First-principles data

InGaP$_2$(100) [zincblende (110)] on a CdO(100) substrate by r²SCAN+rVV10 with HSE06 band edges -> band offset VBM(InGaP$_2$) − VBM(CdO) 1.47 eV, band offset CBM(InGaP$_2$) − CBM(CdO) 2.37 eV
MgO(100) on a GaAs(110) substrate by r²SCAN+rVV10 with HSE06 band edges -> band offset VBM(MgO) − VBM(GaAs) -1.17 eV, band offset CBM(MgO) − CBM(GaAs) 4.22 eV; vs experimental value: the interface of MgO with GaAs: valence band offset = 4.2 eV (in size, (001) face, MgO on GaAs(001), photoemission), conduction band offset = 2.2 eV (in size, (001) face, MgO on GaAs(001), photoemission)
rhombohedral Ga$_2$O$_3$(10$\bar{1}$1) on a CaO(100) substrate by r²SCAN+rVV10 with HSE06 band edges -> band offset VBM(Ga$_2$O$_3$) − VBM(CaO) -1.35 eV, band offset CBM(Ga$_2$O$_3$) − CBM(CaO) -2.03 eV
P42/mnm ZnF2(101) on R-3 MgPSe3(0001) by r²SCAN+rVV10 with HSE06 band edges -> band offset VBM(ZnF$_2$) − VBM(MgPSe$_3$) -3.05 eV, band offset CBM(ZnF$_2$) − CBM(MgPSe$_3$) 0.10 eV